formula	system	functional	remark	minimum bond distance r_min(Si–Co) [Å]	d_max(Si–Co) [Å]	Si–Si bond length [Å]	surface–adsorbate Si–Hf bond length [Å]
bare CoSi2(111), ending in a Si-Co-Si trilayer	surface Si atom (bonded to 4 Co and 2 Si, and to Hf of the adsorbate; 1.5 Å below the adsorbate-free surface's top heavy atom) beside reacted HfCl4 (split into Cl3Hf (on Co and Si) and Cl (on Co and Si)), coverage 0.91 per nm²	r2SCAN+rVV10	other products may be lower	2.24	2.30	2.56	3.05